{"compound": "Zr3GeO8", "space_group": "No. 12", "method": "rigid-ion Morse (force field)", "bulk modulus B [GPa]": 262}
{"compound": "Mg2LaPd9", "space_group": "R-3m", "method": "PET-OMat-S (machine-learned potential)", "bulk modulus B [GPa]": 118}